crystal & case & theory & mean Bader charge of Ti [e] & mean Bader charge of Hf [e] & mean Bader charge of O [e] \\
\hline
antipolar orthorhombic Pbca HfO2 with a titanium cation fraction of 12.5% & -2% biaxial strain relative to the polar phase's (111) plane, lowest-energy orientation for this phase, one Hf28Ti4O64 SQS cell & r2SCAN+rVV10 & 2.36 & 2.72 & -1.34 \\